Computed values

HSE06 predicts that Sn₂ZnMgP₄O₁₆ in C2/m (remark: doubtful: it includes the strain energy of another functional's geometry) has a ΔE_mix vs. C2/m MgSnP₂O₈ and C2/m ZnSnP₂O₈ of 0.922 meV per atom.